{"formula": "InGaZnO₄ glass", "case": "reaction Ga-O + NH3 → Ga-NH2 + H-O of one molecule with one Ga-O bond, one typical bond, r(Ga–O) = 1.84 Å, CN(attacked Ga) = 4 O, CN(leaving O) = 2 Ga + 1 Zn, θ at O = 111°, 113° relative to the bond", "xc": "transition-state theory on r2SCAN+rVV10", "remark": "not checked against measurements; a learned potential made the glass; other bonds change too; includes the molecule's move from another atom, where it may react more easily; the attacked bond doesn't fully break; no tunnelling or back reaction", "log10 prefactor (s⁻¹, incl. ZPE term, 25 °C)": 14.8, "log10 prefactor (s⁻¹, incl. ZPE term, 400 °C)": 13.9, "log10 prefactor (s⁻¹, incl. ZPE term, 900 °C)": 13.7}
{"formula": "GeSe glass", "case": "reaction Ge-Ge + H2O → Ge-OH + H-Ge of one molecule with one Ge-Ge bond, one 2.59 Å bond taken as a low-TS, low-product site, its attacked Ge bound to 2 Se and 1 Ge and its leaving Ge bound to 3 Se and 1 Ge at 107°, 116° and 122° to the bond", "xc": "transition-state theory on r2SCAN+rVV10", "remark": "not checked against measurements; a learned potential made the glass; the highest of 2 saddles; no tunnelling or back reaction", "log10 prefactor (s⁻¹, incl. ZPE term, 900 °C)": 11.8}
{"formula": "amorphous As2Se3", "case": "reaction Se-Se + HCl → Se-Cl + H-Se of one molecule with one Se-Se bond, at one 2.36 Å bond picked for a low transition state, with the attacked Se bonded to 1 Se and 1 As, and the leaving Se to 1 Se and 1 As at an angle of 99° to the bond", "xc": "transition-state theory on r2SCAN+rVV10", "remark": "not checked against measurements; a learned potential made the glass; other bonds change too; the highest of 2 saddles; rough, as the saddle's unstable mode wasn't resolved; a higher saddle may lie on the way; no tunnelling or back reaction", "log10 prefactor (s⁻¹, incl. ZPE term, 900 °C)": 12.9}
{"formula": "SiOₓ (amorphous, x = 1.75, cell formula Si₄₀O₇₀)", "case": "reaction Si-Si + HCl → Si-Cl + H-Si of one molecule with one Si-Si bond, one bond selected for low TS energy, r = 2.35 Å, CN(attacked Si) = 3 O + 1 Si, CN(leaving Si) = 3 O + 1 Si, angles to the bond at the leaving atom 105°, 112° and 116°", "xc": "transition-state theory on r2SCAN+rVV10", "remark": "not checked against measurements; the glass is a bond-switching model; other bonds change too; no tunnelling or back reaction", "log10 prefactor (s⁻¹, incl. ZPE term, 900 °C)": 12.4}
{"formula": "amorphous SiC:H with a hydrogen content of 42 at.% (simulation cell Si₄₀C₄₄H₆₀)", "case": "reaction Si-C + H2S → Si-SH + H-C of one molecule with one Si-C bond, for cleavage of one typical Si–C bond of length 1.9 Å, Si center bound to 4 C, departing C bound to 2 H and 2 Si, angles at C of 106°, 108° and 109° to the bond", "xc": "transition-state theory on r2SCAN+rVV10", "remark": "not checked against measurements; the glass is a bond-switching model; other bonds change too; the highest of 2 saddles; rough, as the saddle's unstable mode wasn't resolved; no tunnelling or back reaction", "log10 prefactor (s⁻¹, incl. ZPE term, 900 °C)": 12.5}
{"formula": "hydrogenated amorphous silicon (a-Si:H) containing 10% hydrogen (H₁₂Si₁₀₈ supercell)", "case": "reaction Si-H + H2S → Si-SH + H2 of one molecule with one Si-H bond, at one typical 1.49 Å bond, attacked Si bonded to 1 H and 3 Si, leaving H bonded to 1 Si", "xc": "transition-state theory on r2SCAN+rVV10", "remark": "not checked against measurements; a learned potential made the glass; other bonds change too; includes the molecule's move from another atom, where it may react more easily; no tunnelling or back reaction", "log10 prefactor (s⁻¹, incl. ZPE term, 25 °C)": 14.0, "log10 of the first-order rate constant in s⁻¹ at 400 °C for a molecule adjacent to the bond": 9.6, "log10 prefactor (s⁻¹, incl. ZPE term, 400 °C)": 13.6, "log10 of the first-order rate constant in s⁻¹ at 900 °C for a molecule adjacent to the bond": 11.2, "log10 prefactor (s⁻¹, incl. ZPE term, 900 °C)": 13.5}
{"formula": "H-free a-SiO_xC_y with 9 at.% C (cell composition Si₄₂C₁₀O₆₄)", "case": "reaction Si-C + HBr → Si-Br + H-C of one molecule with one Si-C bond, for a single 1.97 Å bond picked because its product lies low, with 3 O and 1 C on the attacked Si and 4 Si on the leaving C, at 100°, 110° and 111° to the bond", "xc": "transition-state theory on r2SCAN+rVV10", "remark": "not checked against measurements; the glass is a bond-switching model; other bonds change too; the highest of 2 saddles; a higher saddle may lie on the way; no tunnelling or back reaction", "log10 prefactor (s⁻¹, incl. ZPE term, 25 °C)": 10.5, "log10 of the first-order rate constant in s⁻¹ at 400 °C for a molecule adjacent to the bond": -2.7, "log10 per-bond rate (s⁻¹, equilibrated with 1 bar of gas, 400 °C)": -6.3, "log10 prefactor (s⁻¹, incl. ZPE term, 400 °C)": 11.1, "log10 of the first-order rate constant in s⁻¹ at 900 °C for a molecule adjacent to the bond": 3.3, "log10 per-bond rate (s⁻¹, equilibrated with 1 bar of gas, 900 °C)": -1.4}
{"formula": "Zn₂SiO₄ glass", "case": "reaction Zn-O + CH3OH → Zn-OCH3 + H-O of one molecule with one Zn-O bond, for cleavage of one typical Zn–O bond of length 2.11 Å, Zn center bound to 4 O, departing O bound to 1 Si and 3 Zn, angles at O of 83°, 85° and 125° to the bond", "xc": "transition-state theory on r2SCAN+rVV10", "remark": "not checked against measurements; a learned potential made the glass; other bonds change too; includes the molecule's move from another atom, where it may react more easily; a higher saddle may lie on the way; no tunnelling or back reaction", "log10 prefactor (s⁻¹, incl. ZPE term, 25 °C)": 14.6, "log10 prefactor (s⁻¹, incl. ZPE term, 400 °C)": 13.6}
{"formula": "amorphous Si2N2O", "case": "reaction Si-N + CH3OH → Si-OCH3 + H-N of one molecule with one Si-N bond, at one 1.74 Å bond picked for a low product, with the attacked Si bonded to 1 O and 3 N, and the leaving N to 3 Si at angles of 115° and 121° to the bond", "xc": "transition-state theory on r2SCAN+rVV10", "remark": "not checked against measurements; a learned potential made the glass; other bonds change too; includes the molecule's move from another atom, where it may react more easily; the attacked bond doesn't fully break; no tunnelling or back reaction", "log10 prefactor (s⁻¹, incl. ZPE term, 25 °C)": 15.3, "log10 of the first-order rate constant in s⁻¹ at 400 °C for a molecule adjacent to the bond": 1.5, "log10 prefactor (s⁻¹, incl. ZPE term, 400 °C)": 14.1, "log10 of the first-order rate constant in s⁻¹ at 900 °C for a molecule adjacent to the bond": 6.6, "log10 prefactor (s⁻¹, incl. ZPE term, 900 °C)": 13.8}
{"formula": "GeSe₂ glass", "case": "reaction Ge-Se + NH3 → Ge-NH2 + H-Se of one molecule with one Ge-Se bond, site selected as typical, Ge–Se distance 2.4 Å, first shell of 4 Se for the attacked Ge and 2 Ge for the leaving Se, Ge–Se–Ge = 101°", "xc": "transition-state theory on r2SCAN+rVV10", "remark": "not checked against measurements; a learned potential made the glass; the highest of 2 saddles; a higher saddle may lie on the way; no tunnelling or back reaction", "log10 prefactor (s⁻¹, incl. ZPE term, 25 °C)": 14.9, "log10 of the first-order rate constant in s⁻¹ at 400 °C for a molecule adjacent to the bond": 5.7, "log10 per-bond rate (s⁻¹, equilibrated with 1 bar of gas, 400 °C)": -5.2, "log10 prefactor (s⁻¹, incl. ZPE term, 400 °C)": 13.7, "log10 of the first-order rate constant in s⁻¹ at 900 °C for a molecule adjacent to the bond": 8.8, "log10 per-bond rate (s⁻¹, equilibrated with 1 bar of gas, 900 °C)": -0.4}
{"formula": "a-SiO₂ with OH:Si = 1:6 (Si₃₆O₇₅H₆ cell)", "case": "reaction Si-O + H2S → Si-SH + H-O of one molecule with one Si-O bond, at one Si–O–Si linkage of 141°, 1.61 Å breaking bond selected for a low-energy final state, target Si bonded to 4 O, leaving O to 2 Si", "xc": "transition-state theory on r2SCAN+rVV10", "remark": "not checked against measurements; the glass is a bond-switching model; no tunnelling or back reaction", "log10 prefactor (s⁻¹, incl. ZPE term, 900 °C)": 12.7}
{"formula": "normal-density amorphous SiO₂ generated by bond switching", "case": "reaction Si-O + H2 → Si-H + H-O of one molecule with one Si-O bond, at one Si–O–Si linkage of 143°, 1.64 Å breaking bond selected for a low-energy final state, target Si bonded to 4 O, leaving O to 2 Si", "xc": "transition-state theory on r2SCAN+rVV10", "remark": "not checked against measurements; the glass is a bond-switching model; no tunnelling or back reaction", "log10 prefactor (s⁻¹, incl. ZPE term, 900 °C)": 8.8}
{"formula": "amorphous Hf2Si2O5N2", "case": "reaction Hf-O + H2 → Hf-H + H-O of one molecule with one Hf-O bond, at one 2.11 Å bond picked for a low product, with the attacked Hf bonded to 4 O and 2 N, and the leaving O to 3 Hf at angles of 91° and 122° to the bond", "xc": "transition-state theory on r2SCAN+rVV10", "remark": "not checked against measurements; a learned potential made the glass; no tunnelling or back reaction", "log10 prefactor (s⁻¹, incl. ZPE term, 25 °C)": 13.9, "log10 prefactor (s⁻¹, incl. ZPE term, 400 °C)": 13.4, "log10 prefactor (s⁻¹, incl. ZPE term, 900 °C)": 13.2}
{"formula": "GeS₂ glass", "case": "reaction Ge-S + HCl → Ge-Cl + H-S of one molecule with one Ge-S bond, site selected as typical, Ge–S distance 2.21 Å, first shell of 4 S for the attacked Ge and 2 Ge for the leaving S, Ge–S–Ge = 98°", "xc": "transition-state theory on r2SCAN+rVV10", "remark": "not checked against measurements; a learned potential made the glass; leaves out any barrier to the bond's final parting; no tunnelling or back reaction", "log10 prefactor (s⁻¹, incl. ZPE term, 900 °C)": 13.0}